DFT results

DFT (PBEsol) run on KCrF3 (Pm-3m, no. 221), at 2 GPa finished: net moment = 0.80 μB per atom
DFT (r2SCAN) run on K2FeSi2O6 (C2221, no. 20) finished: net moment = 0.36 μB per atom
DFT (LDA) run on Mn3PtN (R-3m, no. 166), ε_biax = +2% in the (10-10) plane finished: net moment = 0.00 μB per atom
HSE03 run on MnSe2 (Pa-3, no. 205) (remark: not the ground state) finished: net moment = 0.34 μB per atom [observed: MnSe2 (P-3m1): saturation moment per atom = 1.3 μB (monolayer, film, approximate, MBE-grown on GaSe-seeded GaAs)]
DFT (PBE) run on RuCoSn2 (P21), -1% biaxial strain in the (010) plane finished: net moment = 0.26 μB per atom
WC run on FeNi5 (P-3m1, no. 164), at 2 GPa finished: net moment = 0.96 μB per atom
WC run on Ta5V5N12 (P321, no. 150) finished: net moment = 0.09 μB per atom
LDA (VWN) run on MnCoNi2 (F-43m, no. 216) finished: net moment = 1.24 μB per atom
DFT (r2SCAN) run on Na2FeInF7 (Imma) finished: net moment = 0.00 μB per atom
DFT (PBEsol) run on Ni2ZnPb (Fm-3m, no. 225), using the Ni2ZnGe cell parameters finished: net moment = 0.00 μB per atom
DFT (LDA) run on MnSn (P213, no. 198) finished: net moment = 1.20 μB per atom
DFT (PBEsol) run on CrFePtNi (P4mm), on the lattice of MoFePtNi finished: net moment = 0.94 μB per atom
DFT (PBE) run on RuCo3Si4 (R3, no. 146), (0001) in-plane biaxial strain of +3%, no out-of-plane cell relaxation finished: net moment = 0.12 μB per atom
PBE+U run on Gd3Ag2Cd6 (Im-3m, no. 229) finished: net moment = 2.17 μB per atom
DFT (PBE) run on Nb3Fe2CoB (Fd-3m, no. 227) finished: net moment = 0.57 μB per atom
DFT (PBE) run on FeCoW2O8 (P2, no. 3) finished: net moment = 0.58 μB per atom
PBE+U run on CsBa2V3O10 (P4/mmm, no. 123) finished: net moment = 0.00 μB per atom
DFT (PBEsol) run on Co3Ge2 (P-6m2, no. 187), under uniaxial strain of +1.5% in the [0001] direction, other dimensions fixed finished: net moment = 0.40 μB per atom
rev-vdW-DF2 run on alabandite (MnS) (remark: not the ground state) finished: net moment = 2.14 μB per atom
DFT (PBEsol) run on WCo3 (Pmmm, no. 47), opposite spins on successive (110) layers finished: net moment = 0.00 μB per atom
PW91 run on MnCo3PbGa3 (R3, no. 146), ε_biax = -1% in the (0001) plane finished: net moment = 0.63 μB per atom
DFT (PBEsol) run on rock-salt NiO, (110) in-plane biaxial strain of +1.6%, no out-of-plane cell relaxation (remark: not the ground state) finished: net moment = 0.85 μB per atom
DFT (PBE) run on Ce2RuAlO6 (P4/mmm, no. 123) finished: net moment = 0.13 μB per atom
DFT (PBE) run on TaNbCo4 (P-6m2, no. 187), ε_biax = +0.8% in the (0001) plane finished: net moment = 0.36 μB per atom
DFT (PBEsol) run on MnZn4S5 (P3m1, no. 156), ε_biax = -2.4% in the (11-20) plane finished: net moment = 0.50 μB per atom
DFT (PBEsol) run on CoPdNi (P3m1) finished: net moment = 0.92 μB per atom
optB86b-vdW run on FePtNi (P3m1, no. 156), ε_biax = +3% in the (0001) plane finished: net moment = 1.26 μB per atom
DFT (r2SCAN) run on Mg2V3FeO8 (C2/m, no. 12) finished: net moment = 0.21 μB per atom
optB88-vdW run on brucite-type H2CoO2, ε_biax = +1.6% in the (0001) plane finished: net moment = 0.60 μB per atom
DFT (r2SCAN) run on K8Cu3Co2O10 (Cm, no. 8) finished: net moment = 0.30 μB per atom
DFT (LDA) run on CrW2CN2 (Imm2) (remark: not the ground state) finished: net moment = 0.39 μB per atom
DFT (PBEsol) run on CoNiRuAl (I-4m2, no. 119) finished: net moment = 0.59 μB per atom